Within DFT-PBEsol, w-ZnS:Ca with Ca at 16.7% of cation sites (unstressed, disorder represented by a single Zn40Ca8S48 quasirandom cell) (remark: not checked against measurements) is found to have a longitudinal acoustic velocity along c (open circuit) of 4.93 km s⁻¹. Within DFT (LDA), wurtzite AlN with La on 33.3% of the cation sites ((0001) film at +1% biaxial strain, one quasi-random Al32La16N48 cell) (remark: not checked against measurements) is found to have a longitudinal acoustic velocity along c (open circuit) of 7.00 km s⁻¹. wurtzite AlN with hafnium substituted on 6.25% of cation sites and a compensating cation-vacancy concentration of 2.08% of cation sites ((0001) growth plane, +3% biaxial strain, disorder represented by a single quasi-random Al44Hf3N48 supercell) was studied in DFT-r2SCAN (remark: not checked against measurements), where its longitudinal acoustic velocity along c (open circuit) equals 8.95 km s⁻¹. Within DFT-PBEsol, wurtzite ZnO with Sr on 25% of the cation sites (stress-free, one quasi-random Zn36Sr12O48 cell) (remark: not checked against measurements) is found to have a longitudinal acoustic velocity along c (open circuit) of 5.40 km s⁻¹.